DFT results

| compound | case | theory | remark | attacked-C Bader charge [e] | net Bader charge on the departing C [e] | Bader charge of the molecule-derived Br [e] | partial charge (Bader) on the transferred H [e] |
|---|---|---|---|---|---|---|---|
| hydrogenated amorphous carbon (a-C:H) with 36% H (modelled as C96H54) | reaction C-C + HBr → C-Br + H-C of one molecule with one C-C bond, at one 1.58 Å bond picked for a low transition state, with the attacked C bonded to 1 H and 2 C, and the leaving C to 4 C at angles of 91°, 113° and 133° to the bond, at the transition state | r²SCAN+rVV10 | the glass is a bond-switching model; the highest of 2 saddles | -0.11 | -0.01 | -0.46 | 0.28 |